Computed values

According to r²SCAN+rVV10, RbLaSe₃ (space group Pmmn) has a ρ of 4.91 g cm⁻³, an energy relative to competing phases of 52 meV/atom and an atomization energy per atom of 4.28 eV per atom.
According to DFT (r2SCAN), Pt₂HfGa (space group I4/mmm) has a ρ of 16.01 g cm⁻³, an atomization energy per atom of 6.04 eV per atom and a density of states at the Fermi level of 0.503 per eV per atom.
At the DFT (r2SCAN) level, ordered LiBeSb₀.₅As₀.₅ (space group P4̄m2) shows a ρ of 4.15 g cm⁻³, an energy relative to competing phases of 65 meV/atom and an atomization energy per atom of 3.09 eV per atom.
According to DFT (r2SCAN), Ac₃Ir (space group P3̄m1) has a ρ of 8.88 g cm⁻³, an atomization energy per atom of 4.86 eV per atom and a density of states at the Fermi level of 0.931 per eV per atom.
At the DFT (r2SCAN) level, LiBO2 (space group P41212) shows a ρ of 2.85 g cm⁻³, an energy relative to competing phases of 19 meV/atom and an atomization energy per atom of 5.91 eV per atom. Experiment gives LiBO2 (phase not stated) a density of 2.18 g/cm³ (298 K, monoclinic).
According to r²SCAN+U, MnCrO₃ (space group P1̄) has a ρ of 5.14 g cm⁻³.
According to r²SCAN+rVV10, LiLuNiSn (space group F4̄3m) has a ρ of 9.13 g cm⁻³, an energy relative to competing phases of -27 meV/atom and an atomization energy per atom of 4.26 eV per atom.
At the DFT (r2SCAN) level, LuRh2In (space group Fm-3m) shows a ρ of 11.89 g cm⁻³, an energy relative to competing phases of 8 meV/atom, an atomization energy per atom of 5.28 eV per atom and a density of states at the Fermi level of 0.22 per eV per atom.
According to DFT (r2SCAN), VH₂BO₅ (space group P1̄) has a ρ of 2.30 g cm⁻³, an energy relative to competing phases of 28 meV/atom and an atomization energy per atom of 5.31 eV per atom.
At the DFT (r2SCAN) level, Cs₂UO₄ (space group I4/mmm) shows a ρ of 6.49 g cm⁻³, an energy relative to competing phases of -107 meV/atom and an atomization energy per atom of 5.44 eV per atom. In experiments on it, the density is 6.59 g/cm³ (ceramic, 298 K, theoretical density from X-ray lattice parameters, spark plasma sintered sample, powder XRD).
At the r²SCAN+rVV10 level, Ag₂HgSnSe₄ (space group I4̄2m) shows a ρ of 6.38 g cm⁻³, an energy relative to competing phases of 16 meV/atom and an atomization energy per atom of 2.93 eV per atom. Experiment gives Ag2HgSnSe4 (orthorhombic, Pmn21) a density of 6.523 g/cm³ (calculated from X-ray data).
According to DFT (r2SCAN), Cr3NiH4 (space group P4/mmm) (no spin) has a ρ of 6.55 g cm⁻³, an atomization energy per atom of 2.79 eV per atom and a density of states at the Fermi level of 1.067 per eV per atom.
At the DFT-PBEsol level, Li₂Ge (space group P3̄m1) shows a ρ of 3.27 g cm⁻³ and a density of states at the Fermi level of 0.21 per eV per atom.
At the r²SCAN+rVV10 level, PbIn₂S₄ (space group Pnma) shows a ρ of 6.04 g cm⁻³, an energy relative to competing phases of -7 meV/atom and an atomization energy per atom of 3.73 eV per atom. In the lab, PbIn2S4 (monoclinic) shows a density of 5.23 g/cm³ (calculated from X-ray cell).
According to DFT (r2SCAN), KIO₃ (space group R3) has a ρ of 4.00 g cm⁻³ and an atomization energy per atom of 3.12 eV per atom. In the lab, KIO3 (monoclinic) shows a density of 3.89 g/cm³ (298 K).
At the r²SCAN+rVV10 level, KSn₂I₄Br (space group I4/mcm) shows a ρ of 5.01 g cm⁻³, an energy relative to competing phases of 0 meV/atom and an atomization energy per atom of 2.78 eV per atom.